- ErAu2 on AlP(001): DFT (r2SCAN) interface energy 0.54 J/m²
- ZrCu5 deposited on AlN(000-1): DFT (r2SCAN) interface energy 1.93 J/m²
- CuSe2 deposited on H-terminated diamond(110): DFT (r2SCAN) interface energy -0.76 J/m²
- Ca deposited on AlGaN2(000-1): DFT (r2SCAN) interface energy -0.04 J/m²
- ScAl3 deposited on AlGaN2(0001): DFT (r2SCAN) interface energy 1.04 J/m²
- V3Pd deposited on InP(100): DFT (r2SCAN) interface energy -0.09 J/m²
- TiOs on 4H-SiC(0001): DFT (r2SCAN) interface energy 2.36 J/m²
- WSi2 deposited on Cd2SeTe(001): DFT (r2SCAN) interface energy 2.09 J/m²
- BePd on 3C-SiC(110): DFT (r2SCAN) interface energy 2.55 J/m²
- YIn deposited on SiGe(100): DFT (r2SCAN) interface energy -0.28 J/m²
- NiSi2 deposited on H-terminated diamond(100): DFT (r2SCAN) interface energy 1.13 J/m²
- CrB deposited on 4H-SiC(000-1): DFT (r2SCAN) interface energy 3.08 J/m²